Simulation summary

Compound, Space group, Case, Method, Remark, Result
"AlMe2(OiPr) adsorbed on Si(100)-(2×1), with one Cl on each dimer atom", -, "coverage 0.85 per nm², reacted: split into AlC4H10OCl (with Cl from the surface, unbound) and CH3 (on Si), 1 Al-C bond opened", ωB97M-V//r²SCAN+rVV10, "not checked against measurements; counts from the monomer, though the vapour can be largely dimers; other products may be lower", E_ads for reactive adsorption from the gas phase (negative if exothermic) -1.53 eV
low-density a-InGaZnO₄ (ρ = 4.75 g/cm³), -, "O atom (neighbours Zn at 1.87 Å (which has 3 O), In at 2.09 Å (5 O), In at 2.10 Å (5 O)), quenched, defect-free, sample ID 4", LAK ΔSCF on r²SCAN geometries, not checked against measurements; a learned potential made the glass, core-electron binding energy shift ΔCEBE of O 1s from the O mean in the defect-free film -0.07 eV
"O₃/Cu(100), clean surface", -, "coverage 0.99 per nm², reacted: split into O (on Cu) and O2 (on Cu), 1 O-O bond opened", r²SCAN+rVV10, this method missed its lab check; other products may be lower, E_ads for reactive adsorption from the gas phase (negative if exothermic) -5.79 eV
4H-SiC, P63mc, "interstitial Si, 4H polytype, charge +2, atom: C with 5 Si at 1.86 to 2.05 Å, 1.9 Å from the defect", r²SCAN, -, net Bader charge on C in the ground state -2.84 e; change in C Bader charge relative to the perfect crystal -0.11 e
"Sr-doped m-HfO₂ (P21/c), 6.25 cat% Sr, with 3.12% compensating O vacancies", -, "lattice-matched to the polar phase's (001) plane under +2% biaxial strain, own minimum-energy orientation, cation disorder from a single Hf₃₀Sr₂O₆₂ SQS", GGA-PBEsol, not checked against measurements, "average low-frequency dielectric constant at constant strain 18.5; ε_r,⊥ (static, clamped), long axis and twofold axis in the film's plane 20.3; ⟨ε_∞⟩ 4.81; lowest principal static dielectric constant at constant strain 16.1; intermediate principal value of the clamped static dielectric tensor 19.1; largest principal static dielectric constant at fixed strain 20.5"
SiHI(a) → SiH(a) + I(a) step on the C49-TiSi₂(021) slab terminated by Si (bulk cell with a < c < b), -, -, rev-vdW-DF2, this method missed its lab check, E_a from the adsorbed reactant 0.12 eV
the gas-phase dissociation GeBrI2 → GeI2 + Br, -, -, r²SCAN-D4//ωB97X-D3(BJ), not checked against measurements, BDE(0 K) 1.87 eV
TaP, I41md, "free-standing 2.28 nm thick (001) film, 16 atomic layers, unlike faces with the top one Ta-terminated, 300 K, current along the more conductive in-plane <100> axis", PBEsol + non-self-consistent spin-orbit coupling on rescaled r²SCAN geometries, not checked against measurements; functionals differ widely on its moments, ballistic conductance per unit width at E − E_F = -0.2 eV 12.3 G₀/nm; ballistic conductance per unit width at E − E_F = -0.1 eV 11.9 G₀/nm; ballistic conductance per unit width at E − E_F = +0.1 eV 9.17 G₀/nm; ballistic conductance per unit width at E − E_F = +0.2 eV 7.05 G₀/nm
one Sr atom on substrate-free monolayer 1H-WS₂ with one vacant W site, -, -, rev-vdW-DF2 on r²SCAN+rVV10 geometries, not checked against measurements; leaving the opening costs more, through-plane migration barrier across the sheet from the landing site 1.26 eV
gas-phase dissociative electron attachment e⁻ + EtCpH → C6H7 (SMILES [CH2]C1=CC=CC1) + CH3⁻, -, parent molecule: 1-ethylcyclopentadiene, B2GP-PLYP-D3(BJ)//ωB97X-D3(BJ), not checked against measurements; spin-contaminated, thermodynamic threshold energy at 0 K 2.98 eV
aluminum nitride, F4̄3m, "Y_Al at the ISF on the (111) plane, 0 charge state, referenced to the corresponding site in the bulk", r²SCAN (VASP), not checked against measurements, "site energy at 0.3 Å from the fault center toward the cation face (hexagonal stacking) -0.067 eV; E_site (hexagonal stacking, 2.2 Å from the fault midplane toward the anion face) 0.044 eV; site energy at 2.8 Å from the fault center toward the cation face (cubic stacking) -0.142 eV; site energy at 4.7 Å from the fault center toward the anion face (cubic stacking) -0.032 eV; site energy at 12.3 Å from the fault center toward the anion face (cubic stacking) -0.002 eV"
tetragonal (P42/nmc) HfO2 with Sc on 3.12% of the cation sites and Ta on 3.12% of the cation sites, -, "stress-free, one quasi-random Hf30ScTaO64 cell", DFT-LDA, not checked against measurements, shortest pseudocubic lattice parameter 4.999 Å; intermediate pseudo-cubic cell parameter 5.001 Å; pseudocubic long-axis length 5.100 Å
aluminum arsenide, F4̄3m, "undissociated screw dislocation, Burgers vector 1/2⟨110⟩, line along ⟨110⟩, core structure: shuffle set, in the middle of a six-membered ring, dipole array with cores 20 Å apart", dielectric-dependent r²SCAN hybrid on r²SCAN geometries, the same calculation in HSE06 missed its lab check, "highest occupied level relative to the bulk VBM (bulk band gap 2.35 eV) 0.26 eV; lowest empty electronic level referenced to the bulk E_v (E_g,bulk = 2.35 eV) 2.20 eV"
densified glassy SiO₂, -, "one NH3 molecule, lowest-energy interstitial site of one cell, centre 2.89 Å from the nearest pristine host atom, shortest contact with the host H···O 2.24 Å, static configuration", r²SCAN+rVV10, the glass is a bond-switching model, highest harmonic frequency of the guest (host atoms fixed) 3590 cm-1; 2nd highest harmonic frequency from the guest-only partial Hessian 3550 cm-1; 3rd highest harmonic frequency of the guest (host atoms fixed) 3450 cm-1; 4th highest harmonic normal-mode frequency of the gas species with the glass network fixed 1650 cm-1; 5th highest harmonic normal-mode frequency of the gas species with the glass network fixed 1630 cm-1; 6th highest harmonic normal-mode frequency of the gas species with the glass network fixed 1100 cm-1
subsurface interstitial O under the Ru(0001) surface, -, "1.7 O atoms/nm², most stable site up to 2.15 Å deep", r²SCAN+rVV10 on rescaled rev-vdW-DF2 geometries, the same calculation in rev-vdW-DF2 missed its lab check on pure metals, "absorption energy (μ_O = E(H₂O) − E(H₂), gas-phase references, exothermic negative) 2.94 eV; relative energy vs. surface O 3.62 eV"
H₂O/Co(0001), -, -, optB88-vdW//rev-vdW-DF2, the same calculation in rev-vdW-DF2 missed its lab check on binding energies, "ΔG_ads (harmonic approximation, 200 °C, 10 Pa) 0.60 eV; ΔG_ads (harmonic approximation, 300 °C, 10 Pa) 0.80 eV; ΔG_ads (harmonic approximation, 400 °C, 10 Pa) 1.01 eV"
"near-interface trivalent silicon (two N back bonds, one O back bond), Si₂N₂O on Si(001)", -, "3.4 Å into the amorphous Si2N2O from interface 2, total charge 0, reaction: Si• + H2O → Si-OH + H", RPBE, "one path at one site in one model; the bonds that change differ from those named; the released atom ends up bonded, not free; not checked against measurements", transition-state energy relative to the isolated neutral dangling bond and gas-phase H₂O 2.15 eV
cubic Y2O3, Ia-3, "N on O's site, charge +2, spin 1/2, about C1 symmetry, nucleus: O with 4 Y at 2.17 to 2.35 Å, 4.65 Å from the atom with the most spin", HSE, -, ¹⁷O HFC principal value A_ii (lowest in magnitude) -0.78 MHz; principal component of A(¹⁷O) with the second-largest magnitude -0.85 MHz; ¹⁷O HFC principal value A_ii (greatest in magnitude) -4.16 MHz; core-polarization contribution to the ¹⁷O isotropic hyperfine coupling constant 0.89 MHz
amorphous Ga-Zn mixed oxide with a molar Ga-to-Zn ratio of 1:5, -, "Zn atom (bonded to 4 O; to 5 O without the defect; 2.69 Å from the defect) at an O vacancy holding one H (charge -1; as H on metal; the missing O was bonded to 4 Zn; nearest metals Zn at 1.8 Å, Zn at 1.8 Å, Zn at 2.2 Å, Zn at 2.7 Å and Zn at 3.3 Å)", LAK on r²SCAN geometries, "such values missed their lab check; a learned potential made the glass; metals trap two of the electrons, and in HSE06 such forms are almost never as stable as charge +1", ⁶⁷Zn NQCC (C_Q) 17.5 MHz
[HfF₇]³⁻ in aqueous solution, -, "capped trigonal prismatic, singlet", ωB97M-V/SMD//B3LYP-D4 with no outer waters, -, WBI_min(Hf–F) 0.48; WBI_max(Hf–F) 0.52
half-monolayer (2×1) phase of O in triply coordinated sites on Mo(110), -, "Cl atom (bonded to Mo; Cl-Mo 2.23 Å; one of 2 alike) of intact adsorbed MoCl5, coverage 0.89 × 10¹⁴ cm⁻²", r²SCAN ΔSCF on r²SCAN+rVV10 geometries, "its lab check passed, but had no case like this; partly dissociated, with a bond stretched by over 18%; at best metastable, as a reacted form is lower", "Cl 2p3/2 core-level binding energy (CLBE, Fermi-level reference, aligned to one measured peak) 198.15 eV"
the aqueous oxidation of the In-As bond of In(OH)2(H2O)-AsH2 (a cluster model of InAs) by HO2⁻, -, "3 further explicit waters, etchant at 1 mol/L, multistep oxidation", ωB97M-V/C-PCM//B3LYP-D4, "this method missed its lab check; probably too high, as this functional overestimates saddles with a long O-O bond; includes the metal's uptake of water; the metal may hold too few waters", "Gibbs energy of the first transition state relative to the separated reactants (As-O forms and O-O breaks, 25 °C) 60.2 kJ/mol"
solution equilibrium Cl^- + [RhCl₅(H₂O)]^2- <=> [RhCl₆]^3- + H₂O with water as the solvent, -, -, r²SCAN-D4/SMD//B3LYP-D4 with 12 explicit outer waters, the same calculation in ωB97M-V/SMD missed its lab check; the method's mean absolute error on like measurements is 1.9 log units, log K for binding at 25 °C -6.1
Al8Mo3, C2/m, "Al vacancy, the 4i Al site whose nearest neighbor is Al at 2.68 Å, cell with β = 101°", PBEsol + defect scattering theory, "not checked against measurements; only the initial slope, as a whole at.% may add far less; may not be converged with the cell's size", isotropic average of the dilute-limit defect resistivity per at.% 1720 μΩ cm per at.%
a single Ru adatom on two layers of pseudomorphic Ru on Rh(111), -, -, RPBE, the same calculation in r2SCAN+rVV10 missed its lab check on metal adatoms; the added element's arrangement is assumed, atomic adsorption energy with respect to the isolated atom (negative means binding) -4.757 eV
N on O's site in amorphous In-Ga oxide (In:Ga = 1:1), -, mean over sites, HSE, "a learned potential made the glass; not checked against measurements, and a related check on crystals missed; a single hole may be bound too weakly", donor ionization energy (+1/0) 0.61 eV; acceptor level (0/−1) below E_c 0.85 eV; donor level (+1/0) above E_v 2.04 eV; acceptor ionization energy (0/−1) 1.80 eV
isolated slab with 6 metal-atom layers built from bulk P21/c Hf₀.₅Zr₀.₅O₂ in the (010) orientation, -, "Hf/Zr alternating plane by plane, after adsorption of 3 H₂O per side per 27 Å² cell", r²SCAN on r²SCAN+rVV10 geometries, the same calculation in r2SCAN+rVV10 missed its lab check, "specific surface energy (mean of both faces, relative to the crystal and free H2O at 0 K) -0.57 J/m^2; average adsorption energy E_ads per H₂O molecule, referenced to the clean slab (negative if favourable) -1.127 eV"
beta-Si3N4, P63/m, "P on N's site, on the N site with 3 Si neighbours at a mean 1.74 Å, net spin 1 μB at charge -1 and 0 μB at charge -2, in a metastable form at charge -2", HISS + one-dimensional multiphonon theory with HSE06 coupling, "one charge is never the lowest (negative U); such values missed their lab check badly, and real capture can be far faster", "electron trapping cross-section at room temperature, direct multiphonon mechanism, trap charge -1 before capture 4e-19 cm²"
electron-impact dissociative attachment of ZrOBr gas forming ZrO and Br⁻, -, -, r²SCAN-D4//ωB97X-D3(BJ), not checked against measurements; a ground state's spin is unsure, thermodynamic threshold energy at 0 K 1.01 eV
unsupported 4-cation-layer slab model of the rutile (P42/mnm) SnO₂ (110) surface, -, "2×1 supercell, 2 HCl adsorbed on each surface per 43 Å² cell", r²SCAN+rVV10, not checked against measurements, "effective coordination number in cation layer 1 from the surface, averaged over both faces 5.9; effective coordination number in cation layer 2 from the surface, averaged over both faces 6.0"
tantalum metal, Im3̄m, "self-supporting film (orientation (110), thickness 0.7 nm), 3 ML, T = 300 K, I ∥ [001]", RPBE on rescaled r²SCAN geometries, not checked against measurements, ballistic Landauer conductance per width 16.6 G₀/nm; G_ballistic/A 1.81 ×10¹⁵ S/m²; Sharvin conductance per unit area relative to the bulk value 1.04; ratio of electrical conductivity to that of the bulk for a common constant relaxation time 0.990
amorphous phase of In-Ga-Zn-O with 5:1:6 cation stoichiometry, -, "O atom (bonded to 2 In, 1 Ga and 1 Zn; 2.59 Å from the defect) at an O vacancy (charge 0; the missing O was bonded to 1 In, 1 Ga and 2 Zn; nearest metals Ga at 1.7 Å, In at 1.8 Å, Zn at 1.9 Å, Zn at 2.8 Å and Zn at 2.9 Å)", r²SCAN, not checked against measurements; a learned potential made the glass; with the core hole its sign may differ, "initial-state O 1s binding energy relative to the average for oxygen in the defect-free film 0.29 eV; ΔE_B(O 1s, initial state) with respect to the same site in the defect-free cell 0.23 eV"